Simulation summary

- PtAl, (110) film, about 9 Å thick, with Si for the outermost Al: GGA-PBEsol mean nearest-neighbor separation 2.574 Å, geometric thickness (center to center of the outermost atoms) 6.434 Å, minimum distance d_min from a substitution site to any atom in the rest of the slab 2.593 Å
- MnFe2Ga3 (Cmmm, No. 65), ruthenium on the iron site, 1 in 12: r²SCAN substitution energy -0.1 eV
- In2Ga5P4As3 (Cm, No. 8), neutral vacant gallium site (site 4 of 5), 28-atom cell, from the pure elements: PET-OMAD-S+D3(BJ) (machine-learned potential) formation energy E_f 3.9 eV
- ZrMn6AlSn5 (P-6m2, No. 187), antimony on the tin site (site 2 of 4), 20% Sb: r²SCAN mean density of states in a window of roughly ±0.4 eV centred on EF 0.562 states/eV per atom, spin polarization P close to the Fermi level -8.75 %, net spin magnetisation per cell 14.54 Bohr magnetons, maximum atom-resolved spin moment 2.806 Bohr magnetons
- MgY2Au, (110) thin film, about 8 Å thick: HSE calculated band-gap energy 0.0 eV
- Sb3AsS6, neutral vacant sulfur site (site 5 of 6) in a sheet, 40-atom cell, from the pure elements: r²SCAN (remark: doubtful: it includes the strain energy of another functional's geometry) formation energy E_f 1.3 eV
- ordered SiS0.5Se1.5 (Cm, No. 8): DSH calculated widest gap in the density of states around EF 4.134 eV, calculated electronic gap between occupied and empty levels 4.134 eV
- ZrCoSi3 (Cmmm, No. 65): GGA-PBEsol Debye temperature from elastic constants 582.5 K
- NbO (Pm-3m, No. 221): HSE mean density of states in a window of roughly ±0.4 eV centred on EF 0.260 states/eV per atom
- double perovskite Sr2AlTaO6 (Fm-3m), Rh substituting for Ta, 1 in 4: GGA-PBEsol substitution energy 9.1 eV
- Ba6Zn2HgIn3 (Immm): SCAN+rVV10 mean density of states in a window of roughly ±0.4 eV centred on EF 0.694 states/eV per atom
- V7Co6, (10-11) thin film, about 8 Å thick: GGA-PBEsol unit-cell edge length a 4.656 Å, lattice parameter b 16.17 Å, mean nearest-neighbor separation 2.349 Å, geometric thickness (center to center of the outermost atoms) 7.215 Å
- Li2SrSe2 (P-3m1), (11-20) surface, 6.4 Å film: HSE12s EA 2.1 eV
- ZrAuZn2 (F-43m, No. 216): r²SCAN mean density of states in a window of roughly ±0.2 eV centred on EF 0.342 states/eV per atom, avg. Fermi velocity vF 6.685 10⁵ m/s
- Li2ReBr6 (P-31m), sheet, 1 layer: r²SCAN+rVV10 (remark: not the ground state) total magnetic moment per atom 0.3 μ_B/atom
- Y2PdGa (P4/mmm, No. 123), (110) slab, 12.4 Å film: HISS (remark: doubtful: it includes the strain energy of another functional's geometry) specific surface energy 1.1 J m⁻²
- Hf6InN (R-3, No. 148), arsenic on the nitrogen site, 1 in 4: r²SCAN mean density of states in a window of roughly ±0.4 eV centred on EF 0.774 states/eV per atom
- Ti3Ir2In3 (P-62m, No. 189): BEEF-vdW (remark: doubtful: it includes the strain energy of another functional's geometry) formation energy from the elements -0.5 eV atom⁻¹
- 3R-ScCuO2, gadolinium on the scandium site, 1 in 7: HISS net spin magnetisation per cell 7 Bohr magnetons, maximum atom-resolved spin moment 6.918 Bohr magnetons
- LaYInGa (F-43m, No. 216), (110) slab, 10.5 Å film: r²SCAN mean nearest-neighbor separation 3.183 Å, z_max − z_min of the slab's atomic positions 8.374 Å, closest atom–atom distance 3.151 Å
- Fe7Ir (I4/mmm), neutral Fe-on-Ir antisite, 32-atom cell, Fe-rich: optB86b-vdW (remark: doubtful: it includes the strain energy of another functional's geometry) formation energy E_f -0.1 eV
- CdSn3Se4 (P4/mmm), Ge substituting for Sn (site 2 of 2), 1 in 12: r²SCAN (remark: doubtful: the cells may differ in a second way, such as a distortion that only some of them made, so their differences needn't come from the stated change) c 11.88 Å, ⟨dNN⟩ (dopant site, 6-fold coordination) 2.986 Å, relative change in mean atomic volume 3.257 %
- Rb2LiRhH6 (P-3m1), (11-20) surface, 8.9 Å film: HISS calculated smallest direct gap 4.147 eV
- Ba4AlInSn2As2 (Pm, No. 6): GAM mean atomic volume 40 Å3/atom
- La2HfRh4Ge3 (P-4m2, No. 115), neutral hafnium antisite on the rhodium site (site 2 of 3), 30-atom cell: r²SCAN mean outward displacement of first-shell atoms from the defect site 0.170 Å, largest displacement of a host atom 0.211 Å
- FePt8, (100) thin film, about 8 Å thick ({110} on the underlying cubic axes), with Ag for the outermost Pt: SCAN+rVV10 E_vac − EF 4.4 eV
- Ti8AlS9 (Cc, No. 9), middle pair: GGA-PBEsol mean density of states in a window of roughly ±0.4 eV centred on EF 0.399 states/eV per atom
- C15 NbCo2 (Fd-3m), Pt substituting for Nb, 1 in 8: HSEsol mean density of states in a window of roughly ±0.4 eV centred on EF 0.467 states/eV per atom, spin polarization P close to the Fermi level 8.10 %, net spin magnetisation per cell 34.57 Bohr magnetons, maximum atom-resolved spin moment 2.225 Bohr magnetons
- MgZn2O3 (P-3m1), (10-10) surface, 5.2 Å film: MACE-MPA-0 (machine-learned potential) specific surface energy 1.9 J m⁻²
- SrPd4Ag (F-43m, No. 216), calcium on the strontium site, 1 in 4: HSE mean density of states in a window of roughly ±0.4 eV centred on EF 0.457 states/eV per atom
- Fe2CuAl3 (P4/mmm): MACE-MPA-0 (machine-learned potential) formation energy from the elements -0.3 eV atom⁻¹
- Li4IrO4 (I4/m, No. 87), (101) slab, 9.8 Å film: r²SCAN+D3(BJ)-ATM (remark: not the ground state) EA 3.3 eV